Simulation summary

## a free-standing (-111) film of 6 cation layers cut from monoclinic (P21/c) HfO2, bare, doped with 2 In for Hf and 1 O vacancy per 44 Å² cell, dopants in the second cation layer
PBEsol on r2SCAN+rVV10 geometries results
remark: the same calculation in r2SCAN+rVV10 missed its lab check; includes a move of the O vacancy to the surface
segregation energy from the film's middle (negative if favorable): -0.263 eV per In